First-principles data

| Formula | Space group | Method | Onset of direct absorption at 1 per μm [eV] | Theoretical onset above band gap [eV] | Onset of direct absorption at 10 per μm [eV] | Direct absorption at 589 nm [per μm] | Efficiency of an ideal solar cell 0.5 μm thick by direct absorption [%] |
|---|---|---|---|---|---|---|---|
| O6Pb2SbSc | C2/c, #15 | r²SCAN shifted to the HSE06 gap | 3.93 | 0.05 | 4.72 | 0.00 | 0.1 |
| KSe3YZn | Cmcm, #63 | r²SCAN+rVV10 shifted to the HSE06 gap | 3.21 | 0.20 | 3.69 | 0.00 | 2.6 |
| Ca2O5Te | C2/c, #15 | r²SCAN shifted to the HSE06 gap | 4.99 | 0.75 | 5.56 | 0.00 | 0.0 |
| La(H2PO2)3·H2O | P-1, #2 | r²SCAN+rVV10 shifted to the HSE06 gap | 6.95 | 0.07 | 7.37 | 0.00 | 0.0 |